Simulation summary

Q: What does r2SCAN+rVV10 with HSE06 band edges give for monolayer WTeSe stacked on monolayer PdSe₂ (remark: this method failed a lab check: barrier for holes)?
A: The barrier height for holes going from PdSe₂ to WTeSe is -0.516 eV.

Task: estimate the r2SCAN+rVV10 with HSE06 band edges result for monolayer TiNBr stacked on monolayer SnS (remark: unreliable, as it has next to no gap; this method failed a lab check: barrier for holes).
Answer: barrier height for holes going from SnS to TiNBr 1.086 eV